Simulation summary

Within LAK ΔSCF on r2SCAN geometries, an O atom (neighbours Ga at 1.87 Å (which has 4 O), In at 2.15 Å (5 O), In at 2.26 Å (5 O), In at 2.27 Å (5 O); 2.49 Å from the defect) at interstitial H (charge -1; as H on metal; nearest metals In at 1.9 Å, In at 2.1 Å, In at 2.8 Å, In at 2.8 Å and Zn at 2.9 Å) in amorphous InGaZnO<sub>4</sub> with a low mass density of 4.75 g cm⁻³ (remark: not checked against measurements; a learned potential made the glass; the structure isn't a minimum in HSE06; usually not the lowest form at this charge; without the cell's charged background, about 0.2 eV higher per unit of positive charge) is found to have an O 1s chemical shift in binding energy, referenced to the average of all O sites in the defect-free film of 0.00 eV.